Mn2Co2SiGe (Pmn21) by DFT-PBEsol (remark: doubtful: the average over energy may be far from the value at the Fermi level itself, and can even change the other way) -> D(E) averaged from about 0.4 eV below to about 0.4 eV above EF 0.679 states/eV per atom
Ta2Hf3S5Se5 (P3m1), neutral Cu_i, cell size N_atoms = 45 by HSE06+D3(BJ) -> D(E) averaged from about 0.4 eV below to about 0.4 eV above EF 0.308 states/eV per atom
InNi3Au (C2/m) by DFT-PBEsol -> D(E) averaged from about 0.4 eV below to about 0.4 eV above EF 1.074 states/eV per atom
dinickel silicide (Pmmn), neutral V_Ni (12-fold site), cell size N_atoms = 36 by DFT (LDA) -> D(E) averaged from about 0.4 eV below to about 0.4 eV above EF 0.453 states/eV per atom